First-principles data

Q: What does r2SCAN-D4//ωB97X-D3(BJ) give for the precursor complex for gas-phase protolysis, CoCl2 + HN(CH3)2 → Co(N(CH3)2)Cl + HCl (spin-3/2 state) (remark: not checked against measurements)?
A: The relative enthalpy at 298 K (vs. separated reactants) is -135.5 kJ/mol.

Task: estimate the ωB97M-V//ωB97X-D3(BJ) result for the reactant complex of the gas-phase protolysis Sc(acac)3 + HI → Sc(acac)2I + Hacac (singlet; Hacac: acetylacetone (enol), acac: acetylacetonate) (remark: not checked against measurements).
Answer: relative enthalpy at 298 K (vs. separated reactants) -17.1 kJ/mol

Task: estimate the ωB97M-V//ωB97X-D3(BJ) result for the reactant-side complex (gas-phase protolysis, W(OH)2Br3 + H2O → W(OH)3Br2 + HBr) (spin doublet) (remark: not checked against measurements; strong spin-orbit coupling is left out).
Answer: relative enthalpy at 298 K (vs. separated reactants) -73.8 kJ/mol

Q: What does PW6B95-D3(BJ)//ωB97X-D3(BJ) give for the product complex of the gas-phase ligand exchange Hf(N(CH3)2)4 + AlH(CH3)2 → HfH(N(CH3)2)3 + Al(N(CH3)2)(CH3)2 (spin-zero state) (remark: not checked against measurements)?
A: The relative enthalpy at 298 K (vs. separated reactants) is -163.0 kJ/mol.

Q: What does ωB97M-V//ωB97X-D3(BJ) give for the MoO2(CH3)2···Al(CH3)2Br product complex formed by gas-phase ligand exchange between MoO2(CH3)Br and Al(CH3)3 (spin-zero state) (remark: not checked against measurements)?
A: The relative enthalpy at 298 K (vs. separated reactants) is -154.0 kJ/mol.

Q: What does PW6B95-D3(BJ)//ωB97X-D3(BJ) give for the PtH(CH3)(CO)2···AlH2(CH3) product complex formed by gas-phase ligand exchange between Pt(CH3)2(CO)2 and AlH3 (spin-zero state) (remark: not checked against measurements)?
A: The relative enthalpy at 298 K (vs. separated reactants) is -90.6 kJ/mol.

Q: What does ωB97M-V//ωB97X-D3(BJ) give for the Ga(CH3)2Br···BBr2CH3 product complex formed by gas-phase ligand exchange between Ga(CH3)3 and BBr3 (spin-zero state) (remark: not checked against measurements)?
A: The relative enthalpy at 298 K (vs. separated reactants) is -149.7 kJ/mol.

Task: estimate the PW6B95-D3(BJ)//ωB97X-D3(BJ) result for the MoH(O)2Br···GeH3Br product complex formed by gas-phase ligand exchange between MoO2Br2 and GeH4 (spin-zero state) (remark: not checked against measurements).
Answer: relative enthalpy at 298 K (vs. separated reactants) 42.4 kJ/mol

Q: What does PBE0-D3(BJ)//ωB97X-D3(BJ) give for the initial complex of NbI5 with SiH(CH3)3 on the gas-phase ligand-exchange pathway to NbHI4 + SiI(CH3)3 (spin-zero state) (remark: not checked against measurements)?
A: The relative enthalpy at 298 K (vs. separated reactants) is -54.1 kJ/mol.

Task: estimate the r2SCAN-D4//ωB97X-D3(BJ) result for the product complex of the gas-phase protolysis Nb(N(CH3)2)5 + H2O2 → Nb(N(CH3)2)4(OOH) + HN(CH3)2 (spin-zero state) (remark: not checked against measurements).
Answer: relative enthalpy at 298 K (vs. separated reactants) -141.4 kJ/mol

Task: estimate the PW6B95-D3(BJ)//ωB97X-D3(BJ) result for the reactant-side complex (gas-phase protolysis, Al(CH3O)2Cl + CH3OH → Al(CH3O)3 + HCl) (spin-zero state) (remark: not checked against measurements).
Answer: relative enthalpy at 298 K (vs. separated reactants) -107.5 kJ/mol

Task: estimate the ωB97M-V//ωB97X-D3(BJ) result for the reactant complex of the gas-phase ligand exchange InCl3 + Si(CH3)3(N(CH3)2) → In(N(CH3)2)Cl2 + SiCl(CH3)3 (singlet) (remark: not checked against measurements).
Answer: relative enthalpy at 298 K (vs. separated reactants) -142.3 kJ/mol

Q: What does PW6B95-D3(BJ)//ωB97X-D3(BJ) give for the pre-reaction complex of the gas-phase abstraction Nb(N(CH3)2)5 + OH → Nb(CH3NCH2)(N(CH3)2)4 + H2O (spin doublet) (remark: not checked against measurements)?
A: The relative enthalpy at 298 K (vs. separated reactants) is -202.6 kJ/mol.

Task: estimate the PW6B95-D3(BJ)//ωB97X-D3(BJ) result for the product complex of the gas-phase abstraction Cu(Me-amd) + O → Cu(CH3NC(CH3)NCH2) + OH (triplet; Me-amd: N,N'-dimethylacetamidinate) (remark: not checked against measurements).
Answer: relative enthalpy at 298 K (vs. separated reactants) -362.7 kJ/mol

Task: estimate the PBE0-D3(BJ)//ωB97X-D3(BJ) result for the product complex of the gas-phase protolysis Ru(CH3)Cp(CO)2 + CH3OH → Ru(CH3O)(CH3)(CO)2 + CpH (spin-zero state) (remark: not checked against measurements).
Answer: relative enthalpy at 298 K (vs. separated reactants) 101.4 kJ/mol

Task: estimate the ωB97M-V//ωB97X-D3(BJ) result for the reactant complex of the gas-phase insertion RhCl3 + SiF2 → Rh(SiClF2)Cl2 (singlet) (remark: not checked against measurements; a ground state's spin is unsure).
Answer: relative enthalpy at 298 K (vs. separated reactants) -58.6 kJ/mol